{"compound": "gas-phase DEA reaction SiOI2 + e⁻ → SiOI⁻ + I", "method": "PBE0-D3(BJ)//ωB97X-D3(BJ)", "remark": "not checked against measurements", "thermodynamic threshold (T = 0 K) [eV]": -0.48}
{"compound": "cubic RuAl (ruthenium aluminide)", "space_group": "Pm-3m", "system": "one He atom captured by the Al monovacancy", "method": "PBEsol on rescaled r²SCAN geometries", "remark": "not checked against measurements; the lone vacancy reconstructs, with one Ru atom moved from its own site to a site of Al", "log₁₀ c_v for 50% He trapping at 100 °C (c_v in vacancies per host atom)": -39.7, "log₁₀ c_v for 50% He trapping at 400 °C (c_v in vacancies per host atom)": -22.0, "log₁₀ c_v for 50% He trapping at 800 °C (c_v in vacancies per host atom)": -13.8}